DFT results

DFT (r2SCAN) predicts that the (001) O4PbPt2 surface in P-1, no. 2 (top layer Pb, then O) has a work function of 5.41 eV.

r2SCAN+rVV10 with HSE06 band edges gives F_{O} in calcium tartrate (C4H4CaO6) in C2/c, no. 15 (8f position, fractional coordinates 0.1, 0.46, 0.8, with the compound's decomposition products as reservoirs) an E_form (EF at midgap) of 1.09 eV.